compound & space group & method & remark & result \\
\hline
Pd & Fm-3m & PW91 & doubtful & density of states within about 0.4 eV of the Fermi level 1.572 states/eV per atom \\
AlGaAsP & Cm & DFT-r2SCAN & - & density 3.897 g/cm³; mean distance to the nearest neighbour 2.389 Å; lattice constant a 6.821 Å; lattice constant b 11.81 Å; lattice constant c 6.819 Å; β of the conventional cell 109.5 ° \\